single Al-for-Mo substitution 4.1 Å under the terminating Si plane of Mo3Si(110); r2SCAN+rVV10 on rescaled rev-vdW-DF2 geometries (remark: the same calculation in rev-vdW-DF2 missed its lab check on pure metals); substitution energy of Al for Mo relative to bulk Al and bulk Mo 0.73 eV
antisite Si (Ta site, 4.2 Å deep) in Si-terminated TaSi2(10-12); RPBE on rescaled rev-vdW-DF2 geometries (remark: the same calculation in rev-vdW-DF2 missed its lab check on pure metals); substitution energy of Si for Ta relative to bulk Si and bulk Ta 3.89 eV
one W atom filling a single Al vacancy in the top atomic layer of the Al-terminated (110) facet of Al3Ta; r2SCAN+rVV10 on rescaled rev-vdW-DF2 geometries (remark: the same calculation in rev-vdW-DF2 missed its lab check on pure metals); substitution energy of W for Al relative to bulk W and bulk Al 2.89 eV; segregation energy relative to the equivalent site 5.3 Å below the surface (negative if this site is favored) 0.85 eV
Cl in place of one Si atom in the top plane of the Si/Ti-terminated Ti5Si3(0001) surface; RPBE on rescaled rev-vdW-DF2 geometries (remark: the same calculation in rev-vdW-DF2 missed its lab check on pure metals; metastable, as the impurity lies lower away from the site); formation energy of substitutional Cl on the Si site relative to HCl(g) − 1/2 H2(g) and Si(s) -0.04 eV; segregation energy relative to the equivalent site 5.1 Å below the surface (negative if this site is favored) -2.90 eV
Mg in place of one Ni atom in the top plane of the Ni-terminated δ-Ni2Si(100) surface, axes b < a < c; rev-vdW-DF2 (remark: this method missed its lab check on pure metals; the clean slab may be magnetic; run without spin, though it may be magnetic); incorporation energy of Mg in place of Ni with respect to crystalline Mg and ferromagnetic crystalline Ni -0.50 eV
As in place of one Sc atom 4.8 Å below the Sc-terminated ScSi(010) surface, axes c < a < b; rev-vdW-DF2 (remark: this method missed its lab check on pure metals); formation energy of substitutional As at the Sc site relative to AsH3(g) − 3/2 H2(g) and Sc(s) 2.10 eV
Pd(111) with one Pd atom 2.3 Å below the surface replaced by Ti; r2SCAN+rVV10 on rescaled rev-vdW-DF2 geometries (remark: the same calculation in rev-vdW-DF2 missed its lab check on pure metals); substitution energy of Ti for Pd relative to bulk Ti and bulk Pd -3.77 eV; segregation energy relative to the equivalent site 4.5 Å below the surface (negative if this site is favored) -0.25 eV
single W-for-Nb substitution 0.7 Å under the terminating Si plane of NbSi2(10-12); BEEF-vdW on rescaled rev-vdW-DF2 geometries (remark: the same calculation in rev-vdW-DF2 missed its lab check on pure metals); substitution energy of W for Nb relative to bulk W and bulk Nb 0.58 eV; segregation energy relative to the equivalent site 4.1 Å below the surface (negative if this site is favored) -0.13 eV
Ti-site Ru in amorphous TiN, averaged over sites; r²SCAN (remark: not checked against measurements; a learned potential made the glass); substitution energy with bulk Ru and bulk Ti as reference states 2.86 eV
Si-terminated C54-TiSi2(111) slab with one Br-for-Si substitution in its top atomic layer, indexed with a < b < c, Br off-site after relaxation; rev-vdW-DF2 (remark: this method missed its lab check on pure metals; the clean surface is partly reconstructed); formation energy of substitutional Br on the Si site relative to HBr(g) − 1/2 H2(g) and Si(s) -1.40 eV; segregation energy relative to the equivalent site 4.4 Å below the surface (negative if this site is favored) -3.43 eV
F in place of one Co atom in the top plane of the Co/Si-terminated CoSi2(110) surface, F relaxes off the site; RPBE on rescaled rev-vdW-DF2 geometries (remark: the same calculation in rev-vdW-DF2 missed its lab check on pure metals); substitutional defect formation energy E_f (F source: gaseous HF − ½ H2, Co sink: ferromagnetic solid Co) 0.21 eV; segregation energy relative to the equivalent site 3.8 Å below the surface (negative if this site is favored) -2.55 eV
Ag substituting for one Ir atom 4.6 Å beneath the stepped Ir(211) surface; r2SCAN+rVV10 on rescaled rev-vdW-DF2 geometries (remark: the same calculation in rev-vdW-DF2 missed its lab check on pure metals); substitution energy of Ag for Ir relative to bulk Ag and bulk Ir 1.59 eV
N substituting for one Al atom at a depth of 4.2 Å in Al/Ni-terminated NiAl(110), nitrogen relaxes away from the ideal site; r2SCAN+rVV10 on rescaled rev-vdW-DF2 geometries (remark: the same calculation in rev-vdW-DF2 missed its lab check on pure metals); formation energy of substitutional N at the Al site relative to NH3(g) − 3/2 H2(g) and Al(s) 4.73 eV
W-site P in amorphous WN, averaged over sites; PBEsol on r2SCAN geometries (remark: not checked against measurements; a learned potential made the glass); substitution energy with bulk P and bulk W as reference states 1.07 eV
substitutional Pt at the Al site 5.5 Å below the Al-terminated γ-TiAl(110) surface, (hkl) based on the 4-atom cell; RPBE on rescaled rev-vdW-DF2 geometries (remark: the same calculation in rev-vdW-DF2 missed its lab check on pure metals); substitution energy of Pt for Al relative to bulk Pt and bulk Al -1.16 eV
Ag substituting for one Co atom at a depth of 4.3 Å in Co/Si-terminated CoSi(100); BEEF-vdW on rescaled rev-vdW-DF2 geometries (remark: the same calculation in rev-vdW-DF2 missed its lab check on pure metals; the clean slab may be magnetic); incorporation energy of Ag in place of Co with respect to crystalline Ag and ferromagnetic crystalline Co 3.08 eV
Ga in place of one Cu atom 1.2 Å below the Cu(110) surface; r2SCAN+rVV10 on rescaled rev-vdW-DF2 geometries (remark: the same calculation in rev-vdW-DF2 missed its lab check on pure metals); formation energy of substitutional Ga at the Cu site relative to GaH3(g) − 3/2 H2(g) and Cu(s) -2.12 eV; segregation energy relative to the equivalent site 3.7 Å below the surface (negative if this site is favored) -0.17 eV
Hf in place of one Rh atom in the top plane of the stepped Rh(211) surface; RPBE on rescaled rev-vdW-DF2 geometries (remark: the same calculation in rev-vdW-DF2 missed its lab check on pure metals); substitution energy of Hf for Rh relative to bulk Hf and bulk Rh -2.30 eV; segregation energy relative to the equivalent site 4.5 Å below the surface (negative if this site is favored) -0.10 eV
Ta-site Ag in amorphous Ta4N5, averaged over sites; RPBE on r2SCAN geometries (remark: not checked against measurements; a learned potential made the glass); substitution energy with bulk Ag and bulk Ta as reference states 2.70 eV
Nb(110) with one Nb atom 2.2 Å below the surface replaced by P; r2SCAN+rVV10 on rescaled rev-vdW-DF2 geometries (remark: the same calculation in rev-vdW-DF2 missed its lab check on pure metals); formation energy of substitutional P at the Nb site relative to PH3(g) − 3/2 H2(g) and Nb(s) -1.05 eV; segregation energy relative to the equivalent site 4.6 Å below the surface (negative if this site is favored) 0.49 eV
Ti(0001) with one top-layer Ti atom replaced by I, iodine relaxes away from the ideal site; BEEF-vdW on rescaled rev-vdW-DF2 geometries (remark: the same calculation in rev-vdW-DF2 missed its lab check on pure metals; magnetic, but relaxed without spin; metastable, as a structure with a displaced host atom lies lower); formation energy of substitutional I on the Ti site relative to HI(g) − 1/2 H2(g) and Ti(s) -2.14 eV
Al3Sc(111) slab with one As atom substituted at the Sc site 2.6 Å below its Al/Sc-terminated surface, arsenic relaxes away from the ideal site; RPBE on rescaled rev-vdW-DF2 geometries (remark: the same calculation in rev-vdW-DF2 missed its lab check on pure metals); formation energy of substitutional As at the Sc site relative to AsH3(g) − 3/2 H2(g) and Sc(s) 1.82 eV; segregation energy relative to the equivalent site 4.9 Å below the surface (negative if this site is favored) -0.65 eV
Ni-site Ir in amorphous Ni50Zr50, averaged over sites; RPBE on r2SCAN geometries (remark: not checked against measurements; a learned potential made the glass; only 2 sites gave a value); substitution energy with bulk Ir and bulk Ni as reference states -0.97 eV
Ta-site Rh in amorphous Cu50Ta50, averaged over sites; r²SCAN (remark: not checked against measurements; a learned potential made the glass; only 2 sites gave a value); substitution energy with bulk Rh and bulk Ta as reference states -0.83 eV
RhAl(110) slab with one P atom substituted at the Rh site 2.3 Å below its Al/Rh-terminated surface, phosphorus relaxes away from the ideal site; RPBE on rescaled rev-vdW-DF2 geometries (remark: the same calculation in rev-vdW-DF2 missed its lab check on pure metals; metastable, as a structure with a displaced host atom lies lower); formation energy of substitutional P at the Rh site relative to PH3(g) − 3/2 H2(g) and Rh(s) 2.85 eV; segregation energy relative to the equivalent site 4.3 Å below the surface (negative if this site is favored) -0.72 eV
Hf in place of one W atom 5.1 Å below the Si-terminated tetragonal WSi2(112) surface; r2SCAN+rVV10 on rescaled rev-vdW-DF2 geometries (remark: the same calculation in rev-vdW-DF2 missed its lab check on pure metals); substitution energy of Hf for W relative to bulk Hf and bulk W 0.50 eV
Sc in place of one Ru atom 4.2 Å below the Ru(0001) surface; BEEF-vdW on rescaled rev-vdW-DF2 geometries (remark: the same calculation in rev-vdW-DF2 missed its lab check on pure metals); substitution energy of Sc for Ru relative to bulk Sc and bulk Ru -0.27 eV
W(110) with one top-layer W atom replaced by P; RPBE on rescaled rev-vdW-DF2 geometries (remark: the same calculation in rev-vdW-DF2 missed its lab check on pure metals); formation energy of substitutional P at the W site relative to PH3(g) − 3/2 H2(g) and W(s) -0.94 eV; segregation energy relative to the equivalent site 4.4 Å below the surface (negative if this site is favored) -2.42 eV
Ti-site Ge in amorphous Ti42C17N41, averaged over sites; r²SCAN (remark: not checked against measurements; a learned potential made the glass); substitution energy with bulk Ge and bulk Ti as reference states 4.77 eV
P in place of one Si atom 0.3 Å below the Ni/Si-terminated NiSi(111) surface, axes b < a < c; rev-vdW-DF2 (remark: this method missed its lab check on pure metals); formation energy of substitutional P at the Si site relative to PH3(g) − 3/2 H2(g) and Si(s) -0.59 eV; segregation energy relative to the equivalent site 4.9 Å below the surface (negative if this site is favored) -0.43 eV
single Cu-for-Ir substitution 0.8 Å under the terminating Si plane of IrSi(011), unit cell with b < a < c; rev-vdW-DF2 (remark: this method missed its lab check on pure metals); substitution energy of Cu for Ir relative to bulk Cu and bulk Ir 0.44 eV; segregation energy relative to the equivalent site 3.5 Å below the surface (negative if this site is favored) -0.22 eV
substitutional Cl on one Si site 4.4 Å below the Si-terminated (112) surface of tetragonal MoSi2; BEEF-vdW on rescaled rev-vdW-DF2 geometries (remark: the same calculation in rev-vdW-DF2 missed its lab check on pure metals); formation energy of substitutional Cl on the Si site relative to HCl(g) − 1/2 H2(g) and Si(s) 4.03 eV